{"compound": "YMnSi2", "space_group": "P21/m", "method": "r²SCAN", "B_0 [GPa]": 99}
{"compound": "C3H3CsN2O3S", "space_group": "P21/c", "method": "r²SCAN+rVV10", "B_0 [GPa]": 20}
{"compound": "Co3OF5", "space_group": "P-1", "method": "r²SCAN+U", "B_0 [GPa]": 122}
{"compound": "RbCu2VS4", "space_group": "Ama2", "method": "r²SCAN", "B_0 [GPa]": 25}
{"compound": "SrLa5Se6", "space_group": "C2/m", "method": "r²SCAN+rVV10", "B_0 [GPa]": 71}
{"compound": "Zr6InBi2", "space_group": "P-62m", "method": "r²SCAN", "B_0 [GPa]": 105}
{"compound": "Cu4O(AsO4)2", "space_group": "P-1", "method": "r²SCAN", "B_0 [GPa]": 75}
{"compound": "VCoPt6", "space_group": "P4/mmm", "method": "r²SCAN", "B_0 [GPa]": 252}
{"compound": "La5Pb3I", "space_group": "P63/mcm", "method": "r²SCAN", "B_0 [GPa]": 50}
{"compound": "EuPd", "space_group": "Cmcm", "method": "r²SCAN", "B_0 [GPa]": 55}
{"compound": "CaLa2Au", "space_group": "Cmcm", "method": "r²SCAN", "B_0 [GPa]": 31}
{"compound": "LiZnP3O9", "space_group": "P212121", "method": "r²SCAN", "B_0 [GPa]": 86}
{"compound": "AuCrO4", "space_group": "P21/m", "method": "r²SCAN+U", "B_0 [GPa]": 29}
{"compound": "MgNb2V2O8", "space_group": "C2", "method": "r²SCAN+U", "B_0 [GPa]": 95}
{"compound": "V4Fe3Co", "space_group": "P4/mmm", "method": "r²SCAN", "B_0 [GPa]": 140}
{"compound": "Y4N3", "space_group": "R-3m", "method": "r²SCAN+rVV10", "B_0 [GPa]": 117}
{"compound": "MnGaAl3", "space_group": "Imma", "method": "r²SCAN", "B_0 [GPa]": 84}
{"compound": "La2Pd4Ga3Sn", "space_group": "P-4m2", "method": "r²SCAN", "B_0 [GPa]": 105}
{"compound": "GdZrSb", "space_group": "I4/mmm", "method": "r²SCAN+rVV10", "B_0 [GPa]": 85}
{"compound": "SrZnFe(PO4)2", "space_group": "P-1", "method": "r²SCAN+U", "B_0 [GPa]": 89}
{"compound": "SnSi(PO4)2", "space_group": "C2/m", "method": "r²SCAN", "B_0 [GPa]": 97}
{"compound": "Sc2Pt2In", "space_group": "Immm", "method": "r²SCAN", "B_0 [GPa]": 129}
{"compound": "Nd6Pd13Zn4", "space_group": "Im-3m", "method": "r²SCAN", "B_0 [GPa]": 114}
{"compound": "BaAg2SiO4", "space_group": "I222", "method": "r²SCAN", "B_0 [GPa]": 92}
{"compound": "Y2Rh5Ga2Bi", "space_group": "P4/mbm", "method": "r²SCAN", "B_0 [GPa]": 145}
{"compound": "BiSeI", "space_group": "Pnma", "method": "r²SCAN+rVV10", "B_0 [GPa]": 21}
{"compound": "NdPdTl", "space_group": "P-62m", "method": "r²SCAN", "B_0 [GPa]": 86}
{"compound": "C8H2Ag5N5O9", "space_group": "P-1", "method": "r²SCAN+rVV10", "B_0 [GPa]": 40}
{"compound": "Ca5PdIn4", "space_group": "P4/mmm", "method": "r²SCAN", "B_0 [GPa]": 42}
{"compound": "Pr2Zn5Sn", "space_group": "Cmcm", "method": "r²SCAN", "B_0 [GPa]": 75}
{"compound": "HfOS", "space_group": "P4/nmm", "method": "r²SCAN", "B_0 [GPa]": 187}
{"compound": "C20H10Cl2N2O2", "space_group": "P-1", "method": "r²SCAN+rVV10", "B_0 [GPa]": 20}